formula & space group & functional & mean atomic volume [A^3/atom] \\
\hline
trigonal HfMoCN & P3m1 & PW91 & 11 \\